Calculated properties

crystal & symmetry & system & functional & remark & result \\
\hline
Ti2CoAl2 & P-1 & - & DFT (r2SCAN) & - & V/N 15 Å^3/atom \\
Ga$_4$Sb$_3$P & P$\bar{4}$3m & - & DFT (r2SCAN) & - & unit-cell parameter a 5.962 Å; D$_{calc}$ 5.291 g cm⁻³; average nearest-neighbor distance 2.512 Å; average nearest-neighbor distance around Ga (CN = 4) 2.584 Å \\
Sn$_5$S$_2$Se$_2$Te & R3m & - & hybrid DFT (HSE06) & - & computed smallest valence-to-conduction band gap at the same k-point 0.340 eV; hole effective mass (harmonic mean over directions) 0.199 m_0 \\
TlInSe$_2$O$_6$F$_2$ & Pm & - & DFT (r2SCAN) & - & electron effective mass 0.62 m_0 \\
Cd3HgS3Te & Cm & - & DFT-PBEsol & - & elastic Debye temperature θ$_D$ 179.3 K \\
ScMnNiPt & F-43m & on the lattice of ScMnRhPt & PBEsol+DMFT & - & max. long-lived d moment (PM state) 3.861 μ_B; maximum instantaneous local moment of a d shell 3.958 μ_B \\
LiCaCoH$_6$ & F$\bar{4}$3m & biaxially strained by +2% in the (110) plane & DFT (r2SCAN) & - & V/N 9 Å^3/atom \\
In$_2$Ga$_3$P$_3$Sb$_2$ & R3m & - & MACE-MPA-0 (machine-learned potential) & without LO-TO splitting & highest Γ-point phonon frequency 347 cm^-1 \\
TaCr$_2$ & Fd$\bar{3}$m & - & hybrid DFT (HSE06) & without LO-TO splitting & highest Γ-point phonon frequency 417 cm^-1 \\
Cs$_2$InCl$_5$ & I4mm & - & DFT-PBEsol & - & electron effective mass 0.61 m_0 \\
TiTa$_2$W$_3$ & P$\bar{3}$m1 & - & PET-OMat-S (machine-learned potential) & - & bulk elastic modulus 219 GPa \\
TlLaHgBr$_6$ & P312 & at a pressure of 1 GPa & hybrid DFT (HSE06) & - & computed energy band gap 2.9 eV \\
lead metatantalate & C2/m & - & DFT (r2SCAN) & - & V/N 15 Å^3/atom \\
LaIr$_2$B$_2$N & I4/mmm & +0.8% axial strain in the [001] direction & SevenNet-0 (machine-learned potential) & without LO-TO splitting & highest Γ-point phonon frequency 719 cm^-1 \\
RbLiZnF$_6$ & P312 & - & DFT (LDA) & doubtful: the average over energy may be far from the value at the Fermi level itself, and can even change the other way & near-Fermi-level density of states (DOS, window half-width ≈ 0.2 eV) 1.232 states/eV per atom \\
Au$_{10}$CoNi & I4/mmm & - & DFT-PBEsol & not the ground state & V/N 16 Å^3/atom \\
Ni$_4$Al$_3$In$_5$ & P$\bar{4}$3m & - & MS1 & - & mixing energy relative to NiIn$_2$ and NiAl$_2$ in the Fm$\bar{3}$m structure 48.80 meV/atom \\
ScRhCuAu & Pmmm & on the lattice of ScRhPtAu & DFT (r2SCAN) & - & average nearest-neighbor distance 2.803 Å; mean bond length between the Cu site and its 12 nearest neighbours 2.827 Å \\
Mg$_3$HgS$_4$ & P$\bar{4}$3m & -2.25% axial strain in the [001] direction & DFT-PBEsol & - & strain energy 0.934 meV/atom; stress along the uniaxial loading direction (positive for tension) -0.551 GPa \\
Ga$_3$AlP$_2$As$_2$ & Cmm2 & - & r2SCAN50 & - & computed energy band gap 3.9 eV \\
Ge$_2$STe & Cm & - & DFT-PBEsol & - & lowest optical-branch frequency at the BZ center (negative for an imaginary mode) 61.67 cm^-1 \\
Ga$_2$AlBAs$_4$ & R3m & - & PET-OMAD-S (machine-learned potential) & - & V/N 20 Å^3/atom \\
CaScZn$_4$ & Pmmm & - & DFT-PBEsol & - & unit-cell parameter a 3.273 Å; cell parameter along the b axis 4.378 Å; c 7.645 Å; D$_{calc}$ 5.253 g cm⁻³; average nearest-neighbor distance 2.654 Å \\
Ti$_2$Cu$_3$Ga & P4/mmm & with the lattice vectors of Ti$_2$Ru$_3$Ga & r2SCAN+SOC & - & magnetization M 0.3 μB/atom \\